Calculated properties

optB88-vdW run on ordered CdS0.75Se0.25 (space group #6), neutral cadmium interstitial (Cd_{i}), 32-atom cell, from the pure elements (remark: doubtful: it includes the strain energy of another functional's geometry) finished: E_f = 2.01 eV
r²SCAN run on NbMo3 (space group #123), neutral molybdenum vacancy (V_{Mo}) (next to 8 Mo), 32-atom cell, Nb-rich finished: E_f = 4.28 eV
optB88-vdW run on InGa2N2As (space group #156), neutral indium-on-arsenic antisite defect (In_{As}), 24-atom cell, from the pure elements (remark: doubtful: it includes the strain energy of another functional's geometry) finished: E_f = 1.45 eV
GGA-PBEsol run on CoCu6Al (space group P4/mmm), neutral Co vacancy, 32-atom cell, from the pure elements finished: E_f = 0.82 eV